Computed values

r2SCAN+U+rVV10 run on CuNb3O8 (P2_1/m, no. 11) finished: mass density = 4.33 g cm⁻³, decomposition energy (negative if stable) = 89 meV per atom
r2SCAN+rVV10 run on Y6ZrO12 (R-3, no. 148) finished: formation energy = -3.64 eV per atom
optB86b-vdW run on Cs2LiAlAs2 (Ibam) finished: net magnetic moment μ = 0.00 μB/atom
r2SCAN run on InHf4Sn2N3 (R-3m) finished: average volume per atom = 16.7 Å³/atom
r2SCAN run on TiAs2O7 (P21/c) finished: formation energy = -1.90 eV per atom
r2SCAN+rVV10 run on La2Au2In (P4/mbm, no. 127), (111) surface plane finished: E_surf = 1.16 J m-2
r2SCAN run on Ta2NiRu (Cmcm, no. 63) finished: average volume per atom = 15.0 Å³/atom
r2SCAN run on La3Bi5O12 (I-43m) finished: r2SCAN-calculated ε_inf = 4.70